When a Rh atom occupying a Ti lattice site (Rh$_{\mathrm{Ti}}$) in tetragonal strontium titanate (Q = +1, S = 1, ~C1) is calculated with HSE06 hybrid DFT (remark: some of the distortion may be the host's own), the combined contribution of all oxygen atoms to the net spin magnetisation is 0.86 electrons, the combined contribution of all rhodium atoms to the net spin magnetisation is 1.15 electrons, the combined contribution of all strontium atoms to the net spin magnetisation is 0.01 electrons and the combined contribution of all titanium atoms to the net spin magnetisation is -0.02 electrons.

We ran r2SCAN on HSE06 geometries on Sc on Zr's site in monoclinic ZrO2 (space group P21/c) (charge 0, spin 1/2, about C1 symmetry) (remark: a lower, rearranged state exists) and found that its combined contribution of all oxygen atoms to the net spin magnetisation is 1.05 electrons, its combined contribution of all scandium atoms to the net spin magnetisation is -0.01 electrons and its combined contribution of all zirconium atoms to the net spin magnetisation is -0.04 electrons.